Calculated properties

Q: What does r2SCAN+rVV10 give for the band of the rock of CH3 bonded to N (mixed with the antisymmetric N-C stretch of CH3 bonded to N; the 3rd highest in wavenumber of 3 such; one mode per cell) at the reacting site after the step Hf(NMe2)4 → Hf(NMe2)3* + NMe2* on Ru(0001) surface with a (2×2) overlayer of O in hcp hollows at 0.25 ML coverage (A_cell = 1.0 nm²) (remark: the product may have lower forms)?
A: The contribution of the assigned motion to the band is 46 %.

Task: estimate the hybrid DFT (HSE06) result for Ga,V-codoped polar orthorhombic ZrO2 (Pca2₁) with 3.12% Ga and 3.12% V on the cation sites (fully relaxed, single Zr30GaVO64 SQS) (remark: not checked against measurements).
Answer: a-axis length 5.297 Å, unit-cell edge b 5.043 Å and c-axis length 5.073 Å

Q: What does hybrid DFT (HSE06) give for the adsorbed Al atom on suspended monolayer SnSe with the puckered, black-phosphorus-like structure (remark: such values missed their lab check)?
A: The charge-state transition level (2+/+) referenced to the VBM is -0.13 eV, the charge-state transition level (2+/+) under the CBM is 1.73 eV, the vacuum-aligned ε(+2/+1) is -4.91 eV, the charge-state transition level (+/-) referenced to the VBM is 1.25 eV, the charge-state transition level (+/-) under the CBM is 0.35 eV and the vacuum-aligned ε(+1/-1) is -3.52 eV.

Q: What does rev-vdW-DF2 with HSE06 band edges give for Si on Sn's site in Zn2SnO4 (P4122) (with the pure elements as reservoirs) (remark: not checked against measurements)?
A: The E_form (E_F at midgap) is -2.77 eV and the favoured charge state with the Fermi energy at the middle of the band gap is 0.00 e.

Q: What does DFT (r2SCAN) give for Pt_Hf in HfZrO4 (P2_1, No. 4) (ordered alloy)?
A: The nearest-neighbour Pt–O distance, charge state -4 is 2.02 Å and the distance of the Pt atom from the lattice site, charge -4 is 1.26 Å.

Q: What does DFT (r2SCAN) give for Be_Al in RuAl (Pm-3m, No. 221)?
A: The net Bader charge of beryllium is 1.48 e, the Be site moment, m(Be) is 0 Bohr magnetons, the minimum Be-Ru distance is 2.52 Å and the minimum Be-Al distance is 3.00 Å.

Task: estimate the transition-state theory with Eckart tunneling on PW6B95-D3(BJ)//ωB97X-D3(BJ) result for Ti(C2H5)Cl3 + Zn(C2H5)2 → Ti(C2H5)2Cl2 + Zn(C2H5)Cl (gas-phase ligand exchange) (remark: not checked against measurements; a lower saddle may exist; overstated, as the saddle lies below the reactants).
Answer: log10 of the high-pressure-limit rate constant (cm³ molecule⁻¹ s⁻¹) at 100 °C -16.6, log10 of the high-pressure-limit rate constant (cm³ molecule⁻¹ s⁻¹) at 200 °C -16.6, log10 of the high-pressure-limit rate constant (cm³ molecule⁻¹ s⁻¹) at 300 °C -16.6 and log10 of the high-pressure-limit rate constant (cm³ molecule⁻¹ s⁻¹) at 400 °C -16.6

Q: What does transition-state theory with Eckart tunneling on ωB97M-V//ωB97X-D3(BJ) give for WOF4 + BCl3 → WOClF3 + BCl2F (gas-phase ligand exchange) (remark: not checked against measurements)?
A: The decadic logarithm of the fraction of reactive collisions in the infinite-pressure limit at 100 °C is -7.5, the decadic logarithm of the fraction of reactive collisions in the infinite-pressure limit at 200 °C is -7.0, the decadic logarithm of the fraction of reactive collisions in the infinite-pressure limit at 300 °C is -6.7 and the decadic logarithm of the fraction of reactive collisions in the infinite-pressure limit at 400 °C is -6.4.

Q: What does r2SCAN on r2SCAN+rVV10 geometries give for intact adsorbed HCOOH on bare (0001) β-Si3N4 (adsorbate coverage of 0.67 per nm²) (remark: the surface is metastable, as it has a lower form; at best metastable, as a reacted form is lower)?
A: The adsorption-induced vacuum level shift ΔE_vac (relative to the surface without adsorbate) is 0.04 eV.

Task: estimate the TASK result for an O vacancy with 2 N in place of 2 O beside it near the interface of amorphous SiO2 on amorphous InGaZnO4 (2.2 Å into the amorphous InGaZnO4 from interface 1) (remark: one site in one model; shallow levels aren't counted).
Answer: stable charge state q at E_F = E_V (amorphous InGaZnO4) 2 e and charge state of lowest formation energy at the conduction band minimum of amorphous InGaZnO4 0.00 e

Task: estimate the DFT (r2SCAN) result for a Zn atom (bonded to 5 O at 1.89 to 2.44 Å) in amorphous Ga-Zn oxide (Ga:Zn = 5:1) (defect-free, quenched sample 3) (remark: such values missed their lab check; a learned potential made the glass).
Answer: ⁶⁷Zn NQCC (C_Q) -28.1 MHz and EFG tensor asymmetry 0.81

Task: estimate the hybrid DFT (HSE06) result for the Lu_Hf-La_Hf associate in monoclinic HfO2 (P2_1/c, No. 14) (charge -1, spin 1/2, about C1 symmetry, nucleus: O with 1 O at 2.13 Å, 3 Hf at 2.19 to 2.21 Å and 1 Lu at 2.47 Å, 2.13 Å from the atom with the most spin) (remark: this charge is never the stable one).
Answer: ¹⁷O isotropic hyperfine coupling constant -71.8 MHz, anisotropic part b of the ¹⁷O hyperfine interaction (A∥ = a_iso + 2b) -64.8 MHz, nuclear quadrupole coupling constant of ¹⁷O -6.04 MHz, asymmetry parameter of the electric-field-gradient (EFG) tensor 0.19, atomic spin population (Voronoi partitioning) 0.394 electrons and s-orbital spin population in the atom's PAW sphere 0.011 electrons

Q: What does r2SCAN+rVV10 give for the reaction Ga(OiPr)* + Cl* + iPrOH(g) → Ga(OiPr)2* + HCl(g) at a top Ga atom (originally bonded to 3 N and 2 Cl) on GaN(0001) with 0.75 ML Cl (relative to top-layer Ga) (A = 1.05 nm² per surface cell) (remark: not checked against measurements; a state may be metastable; the polar slab has an unscreened field)?
A: The reaction energy of the ligand's uptake is 0.78 eV.

Task: estimate the rev-vdW-DF2 result for Cu(P(CH3)3)(acac) adsorbed on Al-terminated θ-CuAl2(001) precovered with 5.5 CH3 per nm² (1.83 nm² cell, acac: acetylacetonate) (remark: the surface itself rearranges; the layer rearranges into a higher form than its reference, and a lower one may exist; it may split as it lands).
Answer: net adsorbate charge (Bader partitioning of the electron density) -2.59 e, adsorption-induced work function change -0.85 eV and largest harmonic frequency of the adsorbed species 3076 cm⁻¹

Task: estimate the r2SCAN+rVV10 result for the band of the rock of CH3 bonded to N (mixed with the antisymmetric N-C stretch of CH3 bonded to N; the 2nd highest in wavenumber of 3 such; 3 modes per cell) at the reacting site after the step SiMe3(NMe2) → SiMe3* + NMe2* on ZrO2(-111) (monoclinic, clean surface) (A_cell = 1.3 nm²) (remark: such values missed their lab check in r2SCAN+rVV10; the product may have lower forms).
Answer: harmonic wavenumber of the lowest mode in the band 1117 cm⁻¹ and max. harmonic freq. in the band 1140 cm⁻¹

Task: estimate the DFT (r2SCAN) result for a solute Ta atom at the [1-10] symmetric tilt CSL boundary Σ27(115) in fcc Cu (Cu substitutional site, 2.0 Å off the boundary plane, 1 solute/1.00 nm²) (remark: this method missed its lab check).
Answer: solute binding energy relative to a substitutional site in bulk Cu, negative if bound -0.13 eV